Computed values

Calculations on an Al–Ta defect pair (Al_Zr–Ta_Hf) in ordered Hf0.5Zr0.5O2 (space group Pc) (polar orthorhombic phase, Hf and Zr in alternate (001) planes, charge +1, spin 1/2, about C1 symmetry, nucleus: Zr with 7 O at 2.04 to 2.30 Å, 3.67 Å from the atom with the most spin) with DFT-HSE06 (remark: a lower, rearranged state exists) yield an atomic spin population (Voronoi partitioning) of -0.001 electrons and an atomic d spin population ρ_d (PAW sphere) of -0.001 electrons. With DFT-r2SCAN, we obtain for N on O's site next to a vacancy of Sc in cubic Sc2O3 (space group Ia-3) (charge +4, C1 symmetry) a mean N–O distance (defect N to 2 O neighbours) of 1.238 Å and a total spin magnetic moment of 0 μ_B. Calculations on an ordered monolayer of the thiol C2H6S (R-SH → RS* + ½ H2, R = ethyl) on bare Ir(111) (3.93 molecules per nm², 1 per cell) with r2SCAN+rVV10 on rev-vdW-DF2 geometries (remark: not checked against measurements) yield a work function of the surface without the monolayer of 5.62 eV. Calculations on Hf0.5Zr0.5O2 in the tetragonal P42/nmc structure with Lu replacing 6.25% of the cations, charge-balanced by vacancies on 1.56% of the O sites (film constrained in plane to the (111) net of the polar phase, biaxially strained by +2%, own lowest-energy orientation, alloy modeled by one Hf15Zr15Lu2O63 SQS) with DFT-r2SCAN (remark: the same calculation in r2SCAN+rVV10 missed its lab check; the tetragonal cell is distorted, and is tetragonal only on average) yield a total energy relative to the ferroelectric orthorhombic (Pca2_1) film of 12.1 meV per formula unit. With DFT-r2SCAN, we obtain for a Be substitutional on Sn in rutile tin dioxide (space group P42/mnm) (relaxed off-site Be configuration, -2 charge state) an off-centre shift of beryllium relative to the lattice site of 0.79 Å. With rev-vdW-DF2//r2SCAN+rVV10, we obtain for the reaction Ga* + 3 HCl(g) + 2 PEt3(g) → Ga vacancy holding 3 H + GaCl3(PEt3)2(g) at a top Ga atom (originally bonded to 3 O) on adsorbate-free β-Ga2O3(010) (lateral cell area of 1.37 nm²) (remark: not checked against measurements; the surface is metastable, as it has a lower form) an overall reaction energy per atom removed of -5.89 eV. Calculations on a surface Si atom (bonded to Cl and Si, and to 2 O of the adsorbate; 1.6 Å below the adsorbate-free surface's top heavy atom) beside reacted RuO4 (split into O2Ru (on Ge and Si), O (on Ge and Si) and O (on Si)) on Si0.5Ge0.5(100)(2×1) surface with one chlorine atom bonded to each end of every dimer (adsorbate coverage of 0.82 per nm²) with r2SCAN ΔSCF on r2SCAN+rVV10 geometries (remark: its lab check passed, but had no case like this; one random arrangement of the alloy; other products may be lower) yield a Si 2p3/2 core ionization energy (relative to the vacuum level of the surface with no adsorbate, calibrated using one experimental peak) of 107.25 eV, a Si 2p3/2 relative binding energy (substrate line set to zero) of 1.94 eV, a ΔBE_initial(Si 2p3/2) vs. substrate peak of 0.89 eV and a final-state component of the Si 2p3/2 CLS (referenced to the substrate line) of 1.05 eV. With DFT-PBEsol, we obtain for Mn at the coincidence interface of Ir(111) with N-terminated WC-type TaN(0001) (one solute atom per 1.02 nm², matched at 16:13 surface cells, rotated by 13.9°, TaN strained by 2.7% and 2.7%) (remark: not checked against measurements; an idealized interface, with no sites tried inside the TaN) a minimum segregation energy over all sites, relative to a substitutional site in bulk Ir (negative if bound) of -0.86 eV. With HSE06 ΔSCF on r2SCAN+rVV10 geometries, we obtain for a surface Hf atom (bonded to 6 O; 0.8 Å below the adsorbate-free surface's top heavy atom) beside intact adsorbed SiMe3Cl on pristine monoclinic HfO2(001) (adsorbate coverage of 0.95 per nm²) (remark: its lab check passed, but had no case like this; the surface is metastable, as it has a lower form; its calibration, in a metal, may not carry over; at best metastable, as a reacted form is lower; a bond of the surface opens; less sure for a transition metal in a compound) a Hf 4f7/2 core ionization energy (relative to the vacuum level of the surface with no adsorbate, calibrated using one experimental peak) of 21.89 eV. With r2SCAN-D4/SMD//B3LYP-D4, we obtain for Mo-O bond breaking by acid hydrolysis (H3O⁺, aqueous) in the MoO2(OH)-OMoO2OH cluster model of MoO3 (1 further explicit water, etchant at 1 mol/L, hydrolysis) (remark: this method missed its lab check; the change with temperature is unreliable; rough, as its top isn't a saddle; the metal has fewer neighbors than in many solids, so may react far more easily than its film; the metal may hold too few waters; with so few waters the barrier may be far off; ωB97M-V's barriers on metals are below measured ones; forms with a further bridge, which can be much lower, were left out) a log10 of the Eyring rate constant per bond (s⁻¹) at 80 °C and 1 M etchant of 3.6 and a log10 of the Eyring rate constant per bond (s⁻¹) at 160 °C and 1 M etchant of 3.7. With r2SCAN+rVV10, we obtain for the band of the antisymmetric deformation of CH3 bonded to N (12 modes per cell) at the reacting site after the step S-H* + Hf(NMe2)4 → S-Hf(NMe2)3* + HNMe2 on Ge(100)-(2×1) with coadsorbed SH and H (one pair per dimer, all SH along one edge of the dimer row) (lateral cell size 1.3 nm²) (remark: the product may have lower forms) a harmonic freq. (intensity-weighted avg.) of 1486 cm-1 and a harmonic band position after H → D exchange of 1065 cm-1. Calculations on O interstitial in amorphous InGaZnO4 (relative to (1/2)O2 with E_F at the CB minimum, site whose relaxed q = 0 state is a peroxy group, bonds in Å: first O to Ga 1.88 and Zn 2.07, second O to Zn 2.00 and 2.22) with DD-PBE0 (remark: a learned potential made the glass; not checked against measurements, and a related check on crystals missed; a single hole may be bound too weakly; one site in one model; includes a lasting rearrangement of the glass; a lower form of another sort isn't counted) yield a formation energy at charge -1 of -0.07 eV.